Calculated properties

Q: What does r2SCAN meta-GGA give for wurtzite AlN with Yb on 25% of the cation sites (stress-free, one quasi-random Al36Yb12N48 cell, single domain) (remark: not checked against measurements)?
A: The piezoelectric stress constant e33 is 1.96 C m⁻², the piezoelectric stress constant e31 is -0.71 C m⁻², the piezoelectric stress constant e15 is -0.32 C m⁻² and the substrate-clamped piezoelectric coefficient (e<sub>31</sub>,f) is -1.63 C m⁻².

Task: estimate the r2SCAN meta-GGA result for polar orthorhombic (Pca21) Hf0.5Zr0.5O2 with La on 6.25% of the cation sites and compensating vacancies on 1.56% of the O sites ((001) film at -2% biaxial strain, one quasi-random Hf15Zr15La2O63 cell, single domain, axis 1 the long one and 3 along the polarization as counted from fluorite) (remark: not checked against measurements; functionals disagree widely).
Answer: piezoelectric stress constant e33 -0.63 C m⁻²

Task: estimate the r2SCAN meta-GGA result for polar orthorhombic (Pca21) ZrO2 with Mg on 3.12% of the cation sites and compensating vacancies on 1.56% of the O sites ((001) film at +3% biaxial strain, one quasi-random Zr31MgO63 cell, single domain, axis 1 the long one and 3 along the polarization as counted from fluorite) (remark: not checked against measurements).
Answer: piezoelectric stress constant e33 -2.48 C m⁻², piezoelectric stress constant e31 -4.48 C m⁻², piezoelectric stress constant e32 -2.78 C m⁻², piezoelectric stress constant e15 -0.75 C m⁻² and piezoelectric stress constant e24 0.40 C m⁻²

Q: What does DFT-LDA give for w-AlN:B with B at 4.17% of cation sites ((0001) film at +1% biaxial strain, one quasi-random Al46B2N48 cell, single domain) (remark: not checked against measurements)?
A: The piezoelectric stress constant e33 is 1.83 C m⁻², the piezoelectric stress constant e31 is -0.60 C m⁻², the piezoelectric stress constant e15 is -0.26 C m⁻² and the substrate-clamped piezoelectric coefficient (e<sub>31</sub>,f) is -1.19 C m⁻².